- InLa2 in Pnma, (010) slab, 11.1 Å thick: HSE06 work function 3.1 eV
- Ni3Cs2S4 in P63/mmc, selenium replacing sulfur (Se_S) (site 1 of 2), 1-in-16 replacement: DD-r2SCANH calculated widest gap near the Fermi level 2.482 eV, calculated gap between filled and empty levels 2.482 eV
- GaAlNSb in Cc, neutral Sb vacancy, 40-atom cell, from the pure elements: PBEsol defect formation energy 2.2 eV
- Zr3AlN in Cmcm, S substituting for N, 1 in 6: r2SCAN density of states within about 0.4 eV of the Fermi level 0.531 states/eV per atom
- B2NP in Pmn21: PBEsol (remark: without LO-TO splitting) top optical phonon 996 cm-1
- MgAg3 in C2/m: HSE06 density of states within about 0.4 eV of the Fermi level 0.221 states/eV per atom
- VMn5Ga4 in P4/mmm: PBEsol net moment 0.8 μB/atom
- Heusler GaMnCo2 in Fm-3m, silicon replacing manganese (Si_Mn), 1-in-8 replacement: PBEsol substitution energy -1.1 eV